HSE06 on r2SCAN geometries predicts that a Ga atom (bonded to 5 O at 1.85 to 2.04 Å) (the lower in coupling of 2 such) in amorphous In-Ga-Zn-O (In:Ga:Zn = 2:2:1) (quenched structure 6, no defects) (remark: such values missed their lab check; a learned potential made the glass) has a quadrupole coupling C_Q of ⁷¹Ga of -21.1 MHz.